First-principles data

Task: estimate the PBEsol on HSE06 geometries result for F on C's site next to vanadium (V, which isn't a vacancy) on Si's site in 4H-SiC (P63mc) (4H polytype, charge +1, spin 3/2, on the hexagonal site of C and the quasi-cubic site of Si, about C1 symmetry, nucleus: C with 3 Si at 1.85 to 1.86 Å and 1 V at 2.03 Å, 2.03 Å from the atom with the most spin) (remark: this charge is never the stable one; a state with opposed spins is lower; the ground state is unsure).
Answer: carbon-13 contact hyperfine coupling -9.35 MHz, b(¹³C) (where A∥ = a + 2b) 0.27 MHz and Voronoi spin population of the atom 0.000 electrons